Simulation summary

| crystal | case | functional | remark | result |
|---|---|---|---|---|
| interstitial B at the Σ5 (310)[001] symmetric tilt grain boundary in θ-CuAl2 | one solute atom per 0.91 nm² | RPBE | not checked against measurements; on the faces it's nearly two separate defects; the fracture surfaces are metastable | Rice-Wang change in the work of separation per solute atom (negative if embrittling) (solute at its most stable site on either fracture surface) -0.35 eV |
| a-TiSi₂O₆ | reaction Si-O + NH3 → Si-NH2 + H-O of one molecule with one Si-O bond, at one Si–O bond, 1.64 Å long, picked to give a low transition state, the attacked Si bound to 4 O and the leaving O bound to 1 Si and 1 Ti at 140° to the bond, taken at the TS | r2SCAN+rVV10 | a learned potential made the glass | distance from the attacked Si to the leaving O 2.30 Å; distance from the attacked Si to the molecule's N 1.84 Å; distance from the molecule's N to the transferred H 1.02 Å; distance from the leaving O to the transferred H 2.15 Å |
| hydroxylated wurtzite ZnO(0001), with 5.6 bridging OH per nm² | surface O atom (bonded to 3 Zn, and to In of the adsorbate; level with the adsorbate-free surface's top heavy atom; one of 2 alike) beside the adsorbed product of the step O-H* + O-InMe2* → (O)2InMe* + CH4 (earlier: InMe3 binds at O-H and loses Me as CH4), coverage 0.92 per nm² | HSE06 ΔSCF on r2SCAN+rVV10 geometries | its lab check passed, but had no case like this; the slab has an unscreened polarization field; the slab's own field lowers the top's lines by roughly 0.2 eV against the substrate's; the product may have lower forms | core-level O 1s binding energy (from the vacuum level of the adsorbate-free surface, calibrated to one measured line) 532.17 eV; core-level O 1s binding-energy shift (relative to the substrate's own line) -0.94 eV |
| elementary step MoF₅* + H* → MoF₄* + HF* on β-Mo₂N(001) with mixed Mo/N termination | - | optB88-vdW//rev-vdW-DF2 | the same calculation in rev-vdW-DF2 missed its lab check; the path's real top is probably higher; only an estimate, as no saddle converged | activation barrier from the separately adsorbed reactants 1.62 eV |